{"compound": "zinc blende boron monoarsenide", "method": "r²SCAN", "dominant Raman mode frequency [cm⁻¹]": 698, "area fraction of the most intense Raman line in per cent": 100, "Raman scattering efficiency of the most intense mode [×10⁻⁹ per cm per sr]": 4500, "total Raman scattering efficiency S [×10⁻⁹ per cm per sr]": 4500, "isotropic average of the electronic dielectric tensor": 9.32}
{"compound": "Er(SeO3)F", "space_group": "P21/c, No. 14", "method": "r²SCAN", "highest longitudinal-optic (LO) polar mode frequency [cm⁻¹]": 875}
{"compound": "C6H6CdINO3", "space_group": "P-1, No. 2", "system": "electrons", "method": "r2SCAN + SOC", "remark": "The electrons are so heavy that they may hop rather than move in bands, which the calculation assumes", "S at carrier concentration 1e+18 cm⁻³ and T = 900 K [uV/K]": -753, "S at carrier concentration 1e+19 cm⁻³ and T = 900 K [uV/K]": -554, "S at carrier concentration 1e+20 cm⁻³ and T = 900 K [uV/K]": -356, "S at carrier concentration 1e+21 cm⁻³ and T = 900 K [uV/K]": -153}
{"compound": "ZrTi2Ni9", "space_group": "R-3m, No. 166", "method": "r²SCAN", "298 K rms displacement ⟨u_c²⟩^(1/2) of zirconium atoms [angstrom]": 0.063, "root-mean-square displacement of zirconium perpendicular to the c axis at 298 K [angstrom]": 0.058, "298 K rms displacement ⟨u_c²⟩^(1/2) of titanium atoms [angstrom]": 0.069, "root-mean-square displacement of titanium perpendicular to the c axis at 298 K [angstrom]": 0.067, "298 K rms displacement ⟨u_c²⟩^(1/2) of nickel atoms [angstrom]": 0.066, "root-mean-square displacement of nickel perpendicular to the c axis at 298 K [angstrom]": 0.067}